At the DFT-HSE06 level, the (10-10) surface of KCrS2 [P-3m1] (6.2 Å film) shows a theoretical band gap of 1.49 eV.
At the HSE12 level, the (100) surface of TaNb2Si2 [P4/mbm] (13.4 Å film) shows a density of states within about 0.2 eV of the Fermi level of 0.310 states/eV per atom.
At the DFT-r2SCAN level, the point defect Ag$_\text{Al}$ in gamma-AlTi [P4/mmm] (1-in-16 replacement) shows a density of states within about 0.4 eV of the Fermi level of 0.834 states/eV per atom.
At the TM level, the point defect Pb$_\text{W}$ (4-fold site) in W$_3$La$_2$O$_{12}$ [C2/c] (1-in-6 replacement) shows a net spin moment of the cell of 2 μB and a largest spin moment on one atom of 0.434 μB.